Sc4AsP3 (space group Cmmm) by DFT (r2SCAN) => cell volume per atom 19.2 A^3/atom
Y-Cu-Zn compound YCuZn6 (space group R-3m) by DFT (r2SCAN) => width of the hyperbolic frequency range 0.00 eV, interband ε2 averaged over 800–2500 nm 55
tantalum tungsten molybdenum silicide Ta2WMo2Si3 (space group Ibam) by DFT (r2SCAN) => shear modulus 134 GPa, E-modulus 342 GPa, Poisson ratio 0.27, mass per unit volume 11.5 g/cm3, bulk modulus −V(∂P/∂V) 248 GPa, universal elastic anisotropy index 0.15
cesium rubidium indium phosphide Cs2RbInP2 (space group Ibam) by DFT (r2SCAN) => band gap Eg neglecting spin-orbit coupling (r2SCAN) 1.24 eV
Mg-Rh-Ir compound Mg6Rh2Ir (space group P-3m1) by DFT (r2SCAN) => (ρλ)_max (worst transport axis) 20.2 ×10⁻¹⁶ Ω m²
BaCo2(AsO4)2 (space group P-1) by r²SCAN+U => hole effective mass at 19° from the normal to the bc plane 6.0 mₑ, hole mass mh at 19° off the b-axis 21 mₑ
BaTeO3 (space group Pnma) by DFT (r2SCAN) => hole effective mass along b 6.7 mₑ, a-axis hole effective mass 16 mₑ, effective hole mass along the crystallographic c axis 22 mₑ
yttrium bismuth tin oxide YBiSn2O7 (space group Imma) by DFT (r2SCAN) => calculated direct gap Eg^dir 3.49 eV, calculated SOC-corrected band gap 2.99 eV